Within r2SCAN+rVV10, Au2CdAt4 (I-42m) is found to have an energy above hull of 151 meV/atom, a density of 8.40 g/cm³, a formation energy with spin-orbit coupling of 0.018 eV/atom and a states at Fermi level with spin-orbit coupling of 0.01 per eV per atom.